## SrMg5Zn2 [Immm], Cu substituting for Mg (10-fold site), 1 in 15
DFT (PBEsol) results
substitution energy: 0.30 eV